Within hybrid DFT (HSE06), the aluminum–oxygen complex (Al_Zn–O_i) in InGaZnO4 (IGZO) (P2/m) (with its cations ordered, net spin 0 μB at charge +1 and 1 μB at charge 0, in a metastable form at charge +1) (remark: a lower electronic state was found; one charge is never the lowest (negative U); one vibration describes it poorly; such values missed their lab check) is found to have a dimensionless Huang–Rhys coupling constant S for the defect relaxing in charge state +1 from its charge 0 geometry of 67, an effective vibrational energy ħΩ of the charge +1 state along the +1/0 configuration coordinate of 37 meV and an effective vibrational energy ħΩ of the charge 0 state along the +1/0 configuration coordinate of 35 meV.

Within hybrid DFT (HSE06), carbon replacing lanthanum (C_La) in hexagonal lanthana (net spin 1 μB at charge -2 and 2 μB at charge -3, in a metastable form at charge -2) (remark: one charge is never the lowest (negative U); the same atoms are lower as another defect; one vibration describes it poorly; such values missed their lab check) is found to have a dimensionless Huang–Rhys coupling constant S for the defect relaxing in charge state -2 from its charge -3 geometry of 45, an effective vibrational energy ħΩ of the charge -2 state along the -2/-3 configuration coordinate of 25 meV, a dimensionless Huang–Rhys coupling constant S for the defect relaxing in charge state -3 from its charge -2 geometry of 32 and an effective vibrational energy ħΩ of the charge -3 state along the -2/-3 configuration coordinate of 33 meV.

Within DD-r2SCAN, nitrogen replacing oxygen (N_O) in rutile germania (net spin 0 μB at charge +3 and 1 μB at charge +2) (remark: it has rearranged away from the named sites; one charge is never the lowest (negative U); the same atoms are lower as another defect; a lower electronic state was found; one vibration describes it poorly; such values missed their lab check) is found to have a dimensionless Huang–Rhys coupling constant S for the defect relaxing in charge state +3 from its charge +2 geometry of 41, an effective vibrational energy ħΩ of the charge +3 state along the +3/+2 configuration coordinate of 52 meV and an effective vibrational energy ħΩ of the charge +2 state along the +3/+2 configuration coordinate of 43 meV.

Carbon replacing oxygen (C_O) in wurtzite zinc(II) oxide (P63mc) (net spin 0 μB at charge +6 and 1 μB at charge +5, in a metastable form at charge +6) was studied in HISS (remark: one charge is never the lowest (negative U); an unsure charge correction; one vibration describes it poorly; from an extrapolated curve; such values missed their lab check), where its dimensionless Huang–Rhys coupling constant S for the defect relaxing in charge state +5 from its charge +6 geometry equals 70.

Bismuth replacing silicon (Bi_Si) in sinoite (disilicon dinitride oxide) (net spin 1 μB at charge -2 and 0 μB at charge -3, in a metastable form at charge -2) was studied in DFT (r2SCAN) (remark: it has rearranged away from the named sites; one charge is never the lowest (negative U); the same atoms are lower as another defect; one vibration describes it poorly; such values missed their lab check), where its dimensionless Huang–Rhys coupling constant S for the defect relaxing in charge state -2 from its charge -3 geometry equals 64, its effective vibrational energy ħΩ of the charge -2 state along the -2/-3 configuration coordinate equals 13 meV, its dimensionless Huang–Rhys coupling constant S for the defect relaxing in charge state -3 from its charge -2 geometry equals 86, its effective vibrational energy ħΩ of the charge -3 state along the -2/-3 configuration coordinate equals 19 meV and its emission bandwidth at 0 K for hole capture by a center of charge -3 equals 0.44 eV.

The nitrogen interstitial (N_i) in HfZrO4 (HZO) (Pc) (net spin 1 μB at charge 0 and 0 μB at charge -1) was studied in hybrid DFT (HSE06) (remark: one vibration describes it poorly; such values missed their lab check), where its dimensionless Huang–Rhys coupling constant S for the defect relaxing in charge state 0 from its charge -1 geometry equals 56, its effective vibrational energy ħΩ of the charge 0 state along the 0/-1 configuration coordinate equals 28 meV, its dimensionless Huang–Rhys coupling constant S for the defect relaxing in charge state -1 from its charge 0 geometry equals 38, its effective vibrational energy ħΩ of the charge -1 state along the 0/-1 configuration coordinate equals 40 meV and its emission linewidth at 0 K for electron capture by the 0 charge state equals 0.39 eV.

Tungsten replacing aluminum (W_Al) in corundum (aluminum oxide) (net spin 1 μB at charge -2 and 0 μB at charge -3) was studied in HISS (remark: one charge is never the lowest (negative U); one vibration describes it poorly; a lower state was found; such values missed their lab check), where its dimensionless Huang–Rhys coupling constant S for the defect relaxing in charge state -2 from its charge -3 geometry equals 43, its effective vibrational energy ħΩ of the charge -2 state along the -2/-3 configuration coordinate equals 37 meV, its dimensionless Huang–Rhys coupling constant S for the defect relaxing in charge state -3 from its charge -2 geometry equals 36, its effective vibrational energy ħΩ of the charge -3 state along the -2/-3 configuration coordinate equals 39 meV and its emission bandwidth at 0 K for hole capture by a center of charge -3 equals 0.57 eV.

The hydrogen interstitial (H_i) in Cu2O (copper(I) oxide) (Pn-3m) (net spin 1 μB at charge 0 and 0 μB at charge -1, in a metastable form at charge 0) was studied in hybrid DFT (HSE06) (remark: one vibration describes it poorly; such values missed their lab check), where its dimensionless Huang–Rhys coupling constant S for the defect relaxing in charge state 0 from its charge -1 geometry equals 23, its effective vibrational energy ħΩ of the charge 0 state along the 0/-1 configuration coordinate equals 15 meV, its dimensionless Huang–Rhys coupling constant S for the defect relaxing in charge state -1 from its charge 0 geometry equals 17, its effective vibrational energy ħΩ of the charge -1 state along the 0/-1 configuration coordinate equals 15 meV, its emission linewidth at 0 K for electron capture by the 0 charge state equals 0.13 eV and its emission bandwidth at 0 K for hole capture by a center of charge -1 equals 0.14 eV.

Within hybrid DFT (HSE06), Si on Hf's site next to Si on Hf's site in monoclinic HfO2 (P21/c) (net spin 0 μB at charge 0 and 1 μB at charge -1) (remark: one charge is never the lowest (negative U); one vibration describes it poorly; such values missed their lab check) is found to have a dimensionless Huang–Rhys coupling constant S for the defect relaxing in charge state 0 from its charge -1 geometry of 52, an effective vibrational energy ħΩ of the charge 0 state along the 0/-1 configuration coordinate of 46 meV and an effective vibrational energy ħΩ of the charge -1 state along the 0/-1 configuration coordinate of 31 meV.

Phosphorus replacing sulfur (P_S) in zinc-blende ZnS (F-43m) (net spin 0 μB at charge +1 and 1 μB at charge 0) was studied in HISS (remark: a lower electronic state was found; one vibration describes it poorly; such values missed their lab check), where its dimensionless Huang–Rhys coupling constant S for the defect relaxing in charge state +1 from its charge 0 geometry equals 32, its effective vibrational energy ħΩ of the charge +1 state along the +1/0 configuration coordinate equals 33 meV, its dimensionless Huang–Rhys coupling constant S for the defect relaxing in charge state 0 from its charge +1 geometry equals 110 and its effective vibrational energy ħΩ of the charge 0 state along the +1/0 configuration coordinate equals 27 meV.

Within hybrid DFT (HSE06), the beryllium–vacancy complex (Be_Ga–V_As) in zinc-blende gallium(III) arsenide (net spin 0 μB at charge 0 and 1 μB at charge -1, in a metastable form at charge 0) (remark: one charge is never the lowest (negative U); one vibration describes it poorly; such values missed their lab check) is found to have a dimensionless Huang–Rhys coupling constant S for the defect relaxing in charge state 0 from its charge -1 geometry of 33, an effective vibrational energy ħΩ of the charge 0 state along the 0/-1 configuration coordinate of 11 meV, a dimensionless Huang–Rhys coupling constant S for the defect relaxing in charge state -1 from its charge 0 geometry of 39, an effective vibrational energy ħΩ of the charge -1 state along the 0/-1 configuration coordinate of 12 meV and an emission bandwidth at 0 K for hole capture by a center of charge -1 of 0.13 eV.

S on Ge's site next to interstitial F in diamond-cubic Ge (Fd-3m) (net spin 1 μB at charge 0 and 0 μB at charge -1) was studied in DD-r2SCAN (remark: one charge is never the lowest (negative U); it has rearranged away from the named sites; one vibration describes it poorly; such values missed their lab check), where its dimensionless Huang–Rhys coupling constant S for the defect relaxing in charge state 0 from its charge -1 geometry equals 43, its effective vibrational energy ħΩ of the charge 0 state along the 0/-1 configuration coordinate equals 10 meV, its effective vibrational energy ħΩ of the charge -1 state along the 0/-1 configuration coordinate equals 15 meV and its emission bandwidth at 0 K for hole capture by a center of charge -1 equals 0.11 eV.